Ca2CdO3 (Immm, no. 71) was studied in DFT (LDA), where its mean electron mass equals 0.33 electron masses.
Within hybrid DFT (HSE06), a sheet of HfMo2O8 (P-3m1, no. 164) (thickness of 2 layers) is found to have an electron affinity of 5.2 eV.